Calculated properties

At the r2SCAN level, tetragonal AgF4Sb [I41md] shows a formation energy of -1.99 eV/atom.